compound & symmetry & system & method & remark & result \\
\hline
CH$_3$C_ads → CH$_2$C_ads + H_ads on silicon-terminated tetragonal WSi$_2$(112) & - & - & r2SCAN+rVV10//rev-vdW-DF2 & the same calculation in rev-vdW-DF2 missed its lab check & E$_a$ from the adsorbed reactant 1.37 eV \\
CH$_3$NH$_2$ adsorbate on Ir(111) & - & - & rev-vdW-DF2 & - & smallest bond length between N of the adsorbate and Ir of the surface 2.15 Å; C-H bond length of the adsorbed species 1.10 Å; C-N bond length of the adsorbed species 1.48 Å; N-H bond length of the adsorbed species 1.03 Å \\
InGaZnO4 & P2/m & W on In's site next to a vacancy of In, Ga and Zn ordered in rows, charge +2, spin 1, on the In site with 6 O at a mean 2.19 Å and the In site with 6 O at a mean 2.19 Å, about C2 symmetry, nucleus: O with 1 Zn at 2.04 Å and 2 In at 2.20 to 2.22 Å, with the most spin, mean of 2 alike & HSE06 & - & oxygen-17 hyperfine interaction tensor eigenvalue closest to zero 40.7 MHz; principal component of A(¹⁷O) with the second-largest magnitude 41.9 MHz; principal component of A(¹⁷O) with the largest absolute value -154 MHz; core-polarization contribution to the ¹⁷O isotropic hyperfine coupling constant 56.4 MHz \\
amorphous SiO2 with 4.1 OH per nm² & - & etch step (*O)2SiF(OH) + HF(g) + HF(g) → (*O)SiF2(OH) + *OH + HF(g) (HF breaking the Si-O back bond, with a second HF as the proton's relay), at a site where one Si atom starts bonded to F at 1.59, O at 1.59, O at 1.61, O at 1.63 Å, 1.45 nm² cell & ωB97M-V//r2SCAN+rVV10 & not checked against measurements; a better way to the gas may need less; one patch of a glass that a learned potential made; one site of one small amorphous model; the reference surface relaxed to a lower form; the surface is metastable, as it has a lower form & desorption energy (E$_{des}$) of the gas-phase product 0.65 eV \\
the gas-phase dissociative electron attachment e⁻ + TaH5 → TaH4⁻ + H & - & - & ωB97M-V//ωB97X-D3(BJ) & not checked against measurements & thermochemical threshold at 0 K 1.34 eV \\
the gas-phase oxidative addition Ru(CO)4 + Si2H6 → Ru(SiH3)2(CO)4 & - & - & PW6B95-D3(BJ)//ωB97X-D3(BJ) & the same calculation in ωB97M-V missed its lab check on activation energies & Δ‡H at 298 K (singlet PES, referenced to separated reactants) -17.6 kJ/mol \\
gas-phase dissociation GeH2(vinyl) → GeH2 + C2H3 & - & - & PBE0-D3(BJ)//ωB97X-D3(BJ) & not checked against measurements & bond dissociation energy D_0 2.63 eV \\
bixbyite In$_2$O$_3$ & Ia$\bar{3}$, no. 206 & vacant O site ($\mathrm{Va_{O}}$), net spin moment: 0 μB for charge +2, 1 μB for charge +1 & DD-r2SCAN & - & ε(+2/+1) − E$_v$ 3.05 eV; E$_c$ − ε(+2/+1) 0.47 eV \\
amorphous Ga-Zn oxide (Ga:Zn = 1:5) & - & Zn atom (bonded to 4 O; 3.54 Å from the defect) at an O vacancy (charge +2; the missing O was bonded to 4 Zn; nearest metals Zn at 2.1 Å, Zn at 2.3 Å, Zn at 2.3 Å, Zn at 2.4 Å and Zn at 2.9 Å) & HSE06 on r2SCAN geometries & such values missed their lab check; a learned potential made the glass; the sign means little, as η is near 1 & ⁶⁷Zn NMR quadrupolar coupling parameter C_Q -27.6 MHz \\
Al$_3$Sc & Pm$\bar{3}$m, no. 221 & Sc randomly substituted for Al, 12.0 defects per 100 lattice sites, i.e. 16% of the Al sublattice & r2SCAN on PBEsol geometries & - & approx. Sc share of PDOS(E$_F$) 87 %; approx. Al share of PDOS(E$_F$) 13 % \\
H$_2$ adsorbed on hydroxylated wurtzite ZnO(0001) with 5.6 bridging OH per nm² & - & associative (non-dissociative) adsorption at 0.92 nm⁻² & HSE06-D3//r2SCAN+rVV10 & not checked against measurements; the slab has an unscreened polarization field & adsorbate binding energy E$_b$ (more negative = stronger binding) -0.10 eV \\
wurtzite ZnO doped with Li on 8.33% of cation sites and charge-compensated by vacancies on 4.17% of the O sites & - & no applied stress, one SQS realization with cell contents Zn$_{44}$Li$_4$O$_{46}$ & r2SCAN+rVV10 & - & crystal volume per cation-sublattice site 23.47 Å³; c/a ratio 1.612; mean wurtzite internal parameter u 0.3785 \\